Simulation summary

Ge (P43212), (100) surface, 11.9 Å film, hydrogen-capped / DFT-HSE06 / calculated direct band gap: 1.617 eV
Ca3V2O8 (R-3m) / HLE17 (remark: doubtful) / hole effective mass (harmonic mean over directions): 2.415 mₑ
CaCu2Al (P63/mmc), neutral Cu vacancy, 32-atom cell / DFT-HSE06 / D(E) averaged from about 0.4 eV below to about 0.4 eV above E_F: 0.394 states/eV per atom
Ta7Rh6 (R-3m), (10-11) surface, 13.3 Å film / r2SCAN+D3(BJ)-ATM+SOC / vacuum work function: 4.33 eV
H2 S2 Se1 Th2 (R-3m), two-dimensional (2D) nanosheet, thickness of 2 layers / HSEsol / electron affinity (EA): 4.31 eV
Fe5Ga (Cmmm), (100) surface, 3.9 Å film / DFT-HSE06 / calculated band gap: 0.00 eV
(10-11)-oriented O6 Os2 Sr1 surface (P-31m), slab thickness = 10.2 Å / DFT-r2SCAN / average nearest-neighbour interatomic distance: 1.935 Å / vertical distance between the film's topmost and bottommost nuclei: 9.274 Å / minimum nearest-neighbour distance: 1.748 Å
(110)-oriented As1 H1 Sr1 surface (P21/m), slab thickness = 12.6 Å / DFT-HSE06 / E_vac − E_VBM: 4.00 eV
Cu3Ag3Sn2Sb2 (Pm) / DFT-PBEsol (remark: doubtful) / lattice constant c: 8.405 Å
Ag1 Au4 Sr2 Zn3 (P-4m2), point defect v_Zn^0 (4-fold site), 30 atoms per supercell, pure elements as reference / DFT-r2SCAN / formation energy: 0.74 eV
Cd1 Sb4 Sn2 Zn1 (I-4) / DFT (LDA) / transverse wave speed c_T in a polycrystalline solid: 1.993 km s⁻¹ / Debye temperature from elastic constants: 209.4 K
Ag1 S2 Y1 (P3m1), point defect S_Ag^0, 36 atoms per supercell, pure elements as reference / DFT-HSE06 (remark: doubtful: it includes the strain energy of another functional's geometry) / formation energy: 2.17 eV
(100)-oriented orthorhombic vanadium pentoxide surface (Pmmn), slab thickness = 7.1 Å / r2SCAN+D3(BJ) / E_vac − E_VBM: 7.92 eV
LaCoSb2 (P4/nmm), (101) surface, 4.0 Å film / DFT-HSE06 / magnetization M: 0.53 μB per atom
(110)-oriented lithium magnesium nitride surface (F-43m), slab thickness = 8.8 Å / WC (remark: doubtful: it includes the strain energy of another functional's geometry) / surface energy σ: 1.44 J m-2
Au2 Bi4 Rh1 (C2/m), point defect v_Bi^0 (site 1 of 3), 28-atom supercell / DFT (LDA) / D(E) averaged from about 0.4 eV below to about 0.4 eV above E_F: 0.533 states/eV per atom